Simulation summary

Calculations on tetragonal Pt5Pd4Co [P4/mmm, No. 123] with DFT-r2SCAN yield an interband ε2 at 3 eV of 12 and an interband ε2 at 5 eV of 4.6. Calculations on orthorhombic Ga3PtSc2YGe2 [Amm2, No. 38] with DFT-r2SCAN yield an interband ε2 at 3 eV of 18 and an interband ε2 at 5 eV of 9.1. Calculations on cubic GaZnZrSc [F-43m, No. 216] with DFT-r2SCAN yield an interband ε2 at 0.5 eV of 44, an interband ε2 at 0.75 eV of 34, an interband ε2 at 1 eV of 34, an interband ε2 at 1.25 eV of 39, an interband ε2 at 1.5 eV of 32 and an interband ε2 at 2 eV of 23. With DFT-r2SCAN, we obtain for tetragonal SnAlZn2Rh4 [P4/mmm, No. 123] an interband ε2 at 0.5 eV of 13, an interband ε2 at 0.75 eV of 16, an interband ε2 at 1 eV of 20, an interband ε2 at 1.25 eV of 22, an interband ε2 at 1.5 eV of 21 and an interband ε2 at 2 eV of 19. Calculations on monoclinic Sn4Ni5Ba2 [C2/m, No. 12] with DFT-r2SCAN yield an interband ε2 at 3 eV of 9.4 and an interband ε2 at 5 eV of 7.2. Calculations on SrZn2InAl [I4mm] with DFT-r2SCAN yield an interband ε2 at 0.5 eV of 38, an interband ε2 at 0.75 eV of 22, an interband ε2 at 1 eV of 15, an interband ε2 at 1.25 eV of 17, an interband ε2 at 1.5 eV of 15 and an interband ε2 at 2 eV of 23. With DFT-r2SCAN, we obtain for orthorhombic SnAu6Mg5 [Cmmm, No. 65] an interband ε2 at 0.5 eV of 119, an interband ε2 at 0.75 eV of 87, an interband ε2 at 1 eV of 69, an interband ε2 at 1.25 eV of 40, an interband ε2 at 1.5 eV of 29 and an interband ε2 at 2 eV of 17. With DFT-r2SCAN, we obtain for orthorhombic Al5NbHf6 [Cmmm, No. 65] an interband ε2 at 3 eV of 16 and an interband ε2 at 5 eV of 9.2. Calculations on monoclinic Pt5Y2B [Cm, No. 8] with DFT-r2SCAN yield an interband ε2 at 3 eV of 12 and an interband ε2 at 5 eV of 8.8. With DFT-r2SCAN, we obtain for hexagonal Pt2CaB [P6222, No. 180] an interband ε2 at 0.5 eV of 85, an interband ε2 at 0.75 eV of 28, an interband ε2 at 1 eV of 20, an interband ε2 at 1.25 eV of 20, an interband ε2 at 1.5 eV of 25 and an interband ε2 at 2 eV of 22. Calculations on orthorhombic ZnSr4Si3 [Pmm2, No. 25] with DFT-r2SCAN yield an interband ε2 at 0.5 eV of 17, an interband ε2 at 0.75 eV of 14, an interband ε2 at 1 eV of 17, an interband ε2 at 1.25 eV of 12, an interband ε2 at 1.5 eV of 14 and an interband ε2 at 2 eV of 10. With DFT-r2SCAN, we obtain for AlB2-type CrB2 [P6/mmm] an interband ε2 at 3 eV of 12 and an interband ε2 at 5 eV of 8.5. With DFT-r2SCAN, we obtain for Y2Pd3AgGa4 [P-4m2] an interband ε2 at 3 eV of 6.0 and an interband ε2 at 5 eV of 6.2. Calculations on orthorhombic Ni2MgAs [Cmcm, No. 63] with DFT-r2SCAN yield an interband ε2 at 3 eV of 12 and an interband ε2 at 5 eV of 6.8. Calculations on orthorhombic Ni3Zr2 [Fdd2, No. 43] with DFT-r2SCAN yield an interband ε2 at 3 eV of 19 and an interband ε2 at 5 eV of 9.0. Calculations on BaSrCa2Au [P4/mmm] with DFT-r2SCAN yield an interband ε2 at 3 eV of 4.0 and an interband ε2 at 5 eV of 2.5.